With r2SCAN molecular dynamics, we obtain for the recoil ejection of AlF from the surface of surface obtained by adding 7.3 F atoms per nm² to bare Al(111) (kick along the outward normal to the group AlF as a whole with ligands that it shared with its neighbours, which has 7 Al-Al and 1 F-Al bonds to the surface and whose Al lies 4.69 Å below the highest atom, 0.83 nm² cell at 0 K, one trajectory after a recoil of 5.364 eV) a magnetic moment within the AlF's atomic spheres (at 12.7 fs) of 0.00 μB, a magnetic moment within the AlF's atomic spheres (at 23.1 fs) of 0.00 μB, a magnetic moment within the AlF's atomic spheres (at 37.01 fs) of 0.00 μB, a magnetic moment within the AlF's atomic spheres (at 53.89 fs) of 0.00 μB, a magnetic moment within the AlF's atomic spheres (at 74.13 fs) of 0.00 μB and a magnetic moment within the AlF's atomic spheres (at 97.78 fs) of 0.00 μB.